{"compound": "amorphous HfO2 on amorphous SiO2", "system": "interstitial O (charge -2; 1.4 Å into the amorphous SiO2 from the interface; nearest its centre are O at 0.0 Å, Si at 1.6 Å and Hf at 2.0 Å) in a stack", "method": "PBEsol on HSE06 geometries", "remark": "atoms' shifts narrowly missed their lab check; one small model of the interface; includes a wider rearrangement of the stack; a lower structure may be missing", "defect-induced initial-state Si 2p CLS of a single atom at 1.6 Å from the centre of the defect [eV]": -0.52, "defect-induced initial-state Hf 4f CLS of a single atom at 2.0 Å from the centre of the defect [eV]": -0.61, "defect-induced O 1s BE shift without final-state effects (one atom 2.6 Å from the defect center, lower signed value of the 2 site types there) [eV]": -0.57, "defect-induced O 1s XPS binding energy shift in the initial-state approximation for the one atom of the higher-valued of 2 types located 2.6 Å from the center of the defect [eV]": -0.51, "defect-induced initial-state O 1s CLS of a single atom at 2.7 Å from the centre of the defect [eV]": -0.04, "defect-induced initial-state O 1s CLS of a single atom at 2.8 Å from the centre of the defect [eV]": -0.87}
{"compound": "HfO2/SiO2 (La-doped) on Si(001)", "system": "Si dangling bond (backed by two Si and one O) with added Cl (charge 0; 0.4 Å into the amorphous SiO2 from the Si/SiO2 interface at the channel's lower face; nearest its centre are Cl at 1.0 Å, Si at 1.0 Å and O at 2.2 Å) in a stack", "method": "PBEsol on HSE06 geometries", "remark": "atoms' shifts narrowly missed their lab check; one small model of the interface", "defect-induced initial-state Si 2p CLS of a single atom at 1.0 Å from the centre of the defect [eV]": 0.61, "defect-induced initial-state O 1s CLS of a single atom at 2.2 Å from the centre of the defect [eV]": 0.06, "defect-induced Si 2p core-level binding energy shift (initial-state approximation, mean of 2 atoms at 2.9 Å from the defect centre) [eV]": 0.03, "defect-induced initial-state Si 2p CLS of a single atom at 3.8 Å from the centre of the defect [eV]": 0.01, "defect-induced O 1s core-level binding energy shift (initial-state approximation, mean of 2 atoms at 3.8 Å from the defect centre) [eV]": -0.03, "defect-induced initial-state Si 2p CLS of a single atom at 3.9 Å from the centre of the defect [eV]": 0.02}
{"compound": "pseudomorphic Si0.5Ge0.5 on Si(001)", "system": "Si vacancy (charge -1; spin moment 1 μB; 4.9 Å into the Si0.5Ge0.5 from the interface; nearest its centre are Si at 1.9 Å, Si at 1.9 Å and Ge at 2.0 Å) in a stack", "method": "PBEsol on HSE06 geometries", "remark": "atoms' shifts narrowly missed their lab check; one small model of the interface", "defect-induced Si 2p core-level binding energy shift (initial-state approximation, mean of 2 atoms at 1.9 Å from the defect centre) [eV]": 0.30, "defect-induced initial-state Ge 2p CLS of a single atom at 2.0 Å from the centre of the defect [eV]": -0.47, "defect-induced initial-state Ge 2p CLS of a single atom at 2.1 Å from the centre of the defect [eV]": -0.48, "defect-induced initial-state Si 2p CLS of a single atom at 3.5 Å from the centre of the defect [eV]": 0.14, "defect-induced initial-state Ge 2p CLS of a single atom at 3.5 Å from the centre of the defect [eV]": -0.07, "defect-induced Ge 2p core-level binding energy shift (initial-state approximation, mean of 2 atoms at 3.7 Å from the defect centre) [eV]": -0.21}
{"compound": "Al2O3 on Si(001)", "system": "Si dangling bond (backed by two Si and one O) (charge -1; 0.6 Å into the Si from the interface; nearest its centre are Si at 0.0 Å, O at 1.8 Å and Si at 2.3 Å) in a stack", "method": "PBEsol on HSE06 geometries", "remark": "atoms' shifts narrowly missed their lab check; one small model of the interface", "defect-induced initial-state Si 2p CLS of a single atom at 0.0 Å from the centre of the defect [eV]": -0.53, "defect-induced initial-state O 1s CLS of a single atom at 1.8 Å from the centre of the defect [eV]": 0.22, "defect-induced Si 2p BE shift without final-state effects (one atom 2.3 Å from the defect center, lower signed value of the 2 site types there) [eV]": -0.18, "defect-induced Si 2p XPS binding energy shift in the initial-state approximation for the one atom of the higher-valued of 2 types located 2.3 Å from the center of the defect [eV]": -0.06, "defect-induced initial-state Al 2p CLS of a single atom at 2.4 Å from the centre of the defect [eV]": -0.12, "defect-induced O 1s BE shift without final-state effects (one atom 3.3 Å from the defect center, lower signed value of the 2 site types there) [eV]": -0.56}
{"compound": "Si(111) with an overlayer of SiO2 (model 2)", "system": "Si dangling bond (backed by three O) (charge 0; spin moment 1 μB; 1.2 Å into the amorphous SiO2 from the interface; nearest its centre are Si at 0.0 Å, O at 1.6 Å and O at 1.6 Å) in a stack", "method": "PBEsol on HSE06 geometries", "remark": "atoms' shifts narrowly missed their lab check; one small model of the interface", "defect-induced initial-state Si 2p CLS of a single atom at 0.0 Å from the centre of the defect [eV]": 0.30, "defect-induced O 1s XPS binding energy shift in the initial-state approximation, averaged over the 2 atoms forming the lower-valued of 2 sets located 1.6 Å from the center of the defect [eV]": 0.07, "defect-induced O 1s XPS binding energy shift in the initial-state approximation for the one atom of the higher-valued of 2 types located 1.6 Å from the center of the defect [eV]": 0.11, "defect-induced initial-state Si 2p CLS of a single atom at 2.9 Å from the centre of the defect [eV]": -0.01, "defect-induced initial-state O 1s CLS of a single atom at 3.0 Å from the centre of the defect [eV]": 0.05, "defect-induced initial-state Si 2p CLS of a single atom at 3.1 Å from the centre of the defect [eV]": 0.02}
{"compound": "SiO2 on Si3N4", "system": "Si dangling bond (backed by three N) with B in place of the Si (charge 0; 6.6 Å into the amorphous Si3N4 from the interface; nearest its centre are B at 0.0 Å, N at 1.5 Å and N at 1.5 Å) in a stack", "method": "PBEsol on HSE06 geometries", "remark": "atoms' shifts narrowly missed their lab check; one small model of the interface", "defect-induced Si 2p XPS binding energy shift in the initial-state approximation for the one atom of the higher-valued of 2 types located 2.7 Å from the center of the defect [eV]": 0.10, "defect-induced Si 2p core-level binding energy shift (initial-state approximation, mean of 2 atoms at 2.8 Å from the defect centre) [eV]": -0.05, "defect-induced initial-state N 1s CLS of a single atom at 3.1 Å from the centre of the defect [eV]": -0.08, "defect-induced initial-state N 1s CLS of a single atom at 3.2 Å from the centre of the defect [eV]": -0.04, "defect-induced N 1s core-level binding energy shift (initial-state approximation, mean of 2 atoms at 3.3 Å from the defect centre) [eV]": -0.01, "defect-induced initial-state Si 2p CLS of a single atom at 3.5 Å from the centre of the defect [eV]": -0.01}
{"compound": "Si3N4/GaN stack with interfaces on the polar GaN faces", "system": "N vacancy (charge -1; 5.1 Å into the amorphous Si3N4 from the interface at the Ga face (0001) of GaN; nearest its centre are Si at 1.7 Å, Si at 2.0 Å and N at 2.7 Å) in a stack", "method": "PBEsol on HSE06 geometries", "remark": "atoms' shifts narrowly missed their lab check; one small model of the interface; includes a wider rearrangement of the stack; atoms move off their sites; a lower structure may be missing", "defect-induced initial-state Si 2p CLS of a single atom at 1.7 Å from the centre of the defect [eV]": -0.88, "defect-induced initial-state Si 2p CLS of a single atom at 2.0 Å from the centre of the defect [eV]": -1.55, "defect-induced N 1s BE shift without final-state effects (one atom 2.7 Å from the defect center, lower signed value of the 2 site types there) [eV]": -1.68, "defect-induced N 1s XPS binding energy shift in the initial-state approximation for the one atom of the higher-valued of 2 types located 2.7 Å from the center of the defect [eV]": -1.14, "defect-induced initial-state N 1s CLS of a single atom at 2.8 Å from the centre of the defect [eV]": -0.15, "defect-induced N 1s core-level binding energy shift (initial-state approximation, mean of 2 atoms at 3.0 Å from the defect centre) [eV]": -0.54}
{"compound": "SiO2 on Si0.5Ge0.5(001) strained to Si", "system": "O vacancy (charge 0; 0.4 Å into the Si0.5Ge0.5 from the interface; nearest its centre are Si at 1.4 Å, Si at 1.4 Å and O at 2.5 Å) in a stack", "method": "PBEsol on HSE06 geometries", "remark": "atoms' shifts narrowly missed their lab check; one small model of the interface; the alloy is an ordered stand-in", "defect-induced Si 2p core-level binding energy shift (initial-state approximation, mean of 2 atoms at 1.4 Å from the defect centre) [eV]": -0.07, "defect-induced O 1s core-level binding energy shift (initial-state approximation, mean of 2 atoms at 2.5 Å from the defect centre) [eV]": 0.06, "defect-induced initial-state Si 2p CLS of a single atom at 3.0 Å from the centre of the defect [eV]": 0.07, "defect-induced initial-state O 1s CLS of a single atom at 3.1 Å from the centre of the defect [eV]": 0.03, "defect-induced initial-state Si 2p CLS of a single atom at 3.1 Å from the centre of the defect [eV]": 0.07, "defect-induced initial-state Ge 2p CLS of a single atom at 3.2 Å from the centre of the defect [eV]": 0.05}
{"compound": "nitrided SiO2 on the polar faces of 4H-SiC", "system": "O vacancy (charge 0; 2.3 Å into the amorphous SiO2 from the interface at the C face (000-1) of 4H-SiC; nearest its centre are Si at 1.4 Å, Si at 1.4 Å and O at 2.4 Å) in a stack", "method": "PBEsol on HSE06 geometries", "remark": "atoms' shifts narrowly missed their lab check; one small model of the interface", "defect-induced initial-state Si 2p CLS of a single atom at 3.2 Å from the centre of the defect [eV]": 0.05, "defect-induced O 1s core-level binding energy shift (initial-state approximation, mean of 2 atoms at 3.3 Å from the defect centre) [eV]": 0.07, "defect-induced initial-state Si 2p CLS of a single atom at 3.4 Å from the centre of the defect [eV]": 0.01, "defect-induced initial-state Si 2p CLS of a single atom at 3.5 Å from the centre of the defect [eV]": 0.02, "defect-induced initial-state O 1s CLS of a single atom at 3.5 Å from the centre of the defect [eV]": 0.01, "defect-induced initial-state Si 2p CLS of a single atom at 3.7 Å from the centre of the defect [eV]": -0.03}
{"compound": "Hf0.5Zr0.5O2/SiO2 on Si(001)", "system": "O vacancy (charge 0; 0.1 Å into the amorphous SiO2 from the Si/SiO2 interface at the channel's upper face; nearest its centre are Si at 1.3 Å, Si at 1.3 Å and O at 2.2 Å) in a stack", "method": "PBEsol on HSE06 geometries", "remark": "atoms' shifts narrowly missed their lab check; one small model of the interface", "defect-induced initial-state Si 2p CLS of a single atom at 3.6 Å from the centre of the defect [eV]": 0.08, "defect-induced Si 2p core-level binding energy shift (initial-state approximation, mean of 2 atoms at 3.7 Å from the defect centre) [eV]": -0.05, "defect-induced O 1s core-level binding energy shift (initial-state approximation, mean of 2 atoms at 3.8 Å from the defect centre) [eV]": 0.00, "defect-induced O 1s core-level binding energy shift (initial-state approximation, mean of 2 atoms at 3.9 Å from the defect centre) [eV]": -0.01, "defect-induced initial-state Si 2p CLS of a single atom at 4.2 Å from the centre of the defect [eV]": -0.01}
{"compound": "(001)Si/Si4O5N2 structure", "system": "O vacancy with added F (charge -1; 2.1 Å into the amorphous Si4O5N2 from the interface; nearest its centre are Si at 0.5 Å, O at 1.5 Å and O at 1.5 Å) in a stack", "method": "PBEsol on HSE06 geometries", "remark": "atoms' shifts narrowly missed their lab check; one small model of the interface", "defect-induced Si 2p BE shift without final-state effects (one atom 3.2 Å from the defect center, lower signed value of the 2 site types there) [eV]": -1.70, "defect-induced Si 2p XPS binding energy shift in the initial-state approximation for the one atom of the higher-valued of 2 types located 3.2 Å from the center of the defect [eV]": -0.26, "defect-induced initial-state O 1s CLS of a single atom at 3.7 Å from the centre of the defect [eV]": -0.16, "defect-induced initial-state O 1s CLS of a single atom at 3.8 Å from the centre of the defect [eV]": -0.23, "defect-induced initial-state O 1s CLS of a single atom at 3.9 Å from the centre of the defect [eV]": -0.28, "defect-induced initial-state N 1s CLS of a single atom at 4.2 Å from the centre of the defect [eV]": -0.19}
{"compound": "Si2N2O on Si(001)", "system": "O vacancy (charge 0; 0.5 Å into the amorphous Si2N2O from the interface; nearest its centre are Si at 1.3 Å, Si at 1.3 Å and O at 2.0 Å) in a stack", "method": "PBEsol on HSE06 geometries", "remark": "atoms' shifts narrowly missed their lab check; one small model of the interface", "defect-induced initial-state Si 2p CLS of a single atom at 3.0 Å from the centre of the defect [eV]": 0.18, "defect-induced initial-state N 1s CLS of a single atom at 3.2 Å from the centre of the defect [eV]": 0.00, "defect-induced Si 2p XPS binding energy shift in the initial-state approximation, averaged over the 2 atoms forming the lower-valued of 2 sets located 3.4 Å from the center of the defect [eV]": -0.02, "defect-induced Si 2p XPS binding energy shift in the initial-state approximation for the one atom of the higher-valued of 2 types located 3.4 Å from the center of the defect [eV]": 0.11, "defect-induced initial-state Si 2p CLS of a single atom at 3.6 Å from the centre of the defect [eV]": -0.02, "defect-induced initial-state O 1s CLS of a single atom at 3.7 Å from the centre of the defect [eV]": 0.02}
{"compound": "Si3N4 on Si(001)", "system": "Si vacancy (charge -2; 9.3 Å into the Si from the interface; nearest its centre are Si at 1.2 Å, Si at 2.1 Å and Si at 2.1 Å) in a stack", "method": "PBEsol on HSE06 geometries", "remark": "atoms' shifts narrowly missed their lab check; one small model of the interface", "defect-induced initial-state Si 2p CLS of a single atom at 3.7 Å from the centre of the defect [eV]": -0.38, "defect-induced initial-state Si 2p CLS of a single atom at 3.8 Å from the centre of the defect [eV]": -0.58, "defect-induced Si 2p core-level binding energy shift (initial-state approximation, mean of 5 atoms at 3.9 Å from the defect centre) [eV]": -0.59, "defect-induced initial-state Si 2p CLS of a single atom at 4.2 Å from the centre of the defect [eV]": -0.43}
{"compound": "SiO2 on fully relaxed (001) Si0.25Ge0.75", "system": "Ge dangling bond (backed by two Ge and one Si) with added F (charge 0; 0.2 Å into the amorphous SiO2 from the interface; nearest its centre are F at 0.9 Å, Ge at 0.9 Å and Si at 2.8 Å) in a stack", "method": "PBEsol on HSE06 geometries", "remark": "atoms' shifts narrowly missed their lab check; one small model of the interface; the alloy is an ordered stand-in", "defect-induced initial-state Si 2p CLS of a single atom at 4.3 Å from the centre of the defect [eV]": -0.07, "defect-induced Ge 2p core-level binding energy shift (initial-state approximation, mean of 2 atoms at 4.5 Å from the defect centre) [eV]": 0.04, "defect-induced initial-state O 1s CLS of a single atom at 4.7 Å from the centre of the defect [eV]": -0.06, "defect-induced initial-state O 1s CLS of a single atom at 4.8 Å from the centre of the defect [eV]": -0.07}